Calculated properties

1. TiNiSi4 in R-3m: r²SCAN cell volume per atom 14.6 Å³/atom
2. Mn2Fe in C2/c: r²SCAN average DOS within approximately ±0.2 eV of the Fermi level 1.004 states/eV per atom, polycrystalline shear modulus in the Voigt-Reuss-Hill approximation 160.6 GPa, Young's modulus E in the Hill approximation 411.7 GPa, isotropic Poisson ratio (VRH) 0.282, vL (polycrystal) 7.673 km/s, speed of sound (shear waves, polycrystal) 4.228 km/s
3. Zr2ZnGa in P4/mmm: optB86b-vdW average DOS within approximately ±0.2 eV of the Fermi level 0.792 states/eV per atom, mean Fermi speed 3.386 10⁵ m/s
4. tetragonal PtMg2SrGe in I4mm: PBEsol room-temperature resistivity 16.0 μΩ-cm
5. LaYGeMoO8 in I-4: LC-ωPBE (remark: doubtful: the cell and its end members may not have kept one structure) enthalpy of mixing ΔH_mix from the I-4 end members La2GeMoO8 and Y2GeMoO8 13.94 meV per atom
6. rhombohedral SnMgNa2Br6 in R3: r²SCAN ρ 3.722 g/cm3, mean nearest-neighbour distance 2.765 Å, lattice parameter along the a axis 7.261 Å, c-axis length 19.59 Å, average distance from the Mg site to its 6 nearest neighbors 2.708 Å
7. Y2MnRe3Al4C2 in Fmmm: r²SCAN ΔHf -0.34 eV atom⁻¹
8. monoclinic Bi2SrO4 in C2/m, -2% uniaxial deformation along [001]: PET-MAD-S 1.6+D3(BJ) (machine-learned potential) (remark: without LO-TO splitting) top zone-centre optical mode 678 cm^-1
9. rhombohedral BiLu2SbO6 in R3: PBEsol cell volume per atom 15.3 Å³/atom
10. monoclinic Al2GaScN4 in Pm, -0.5% isotropic strain within the (100) plane: HSE06 calculated Eg 4.40 eV
11. rhombohedral Pt3RuCa2 in R-3m: PBEsol calculated Eg 0.00 eV
12. orthorhombic MoNb4Ta in Cmmm: r²SCAN ρ 10.23 g/cm3, mean nearest-neighbour distance 2.792 Å, lattice parameter along the a axis 3.265 Å, lattice parameter b 13.91 Å, c-axis length 4.636 Å, mean Nb–neighbor distance (8 nearest neighbors) 2.843 Å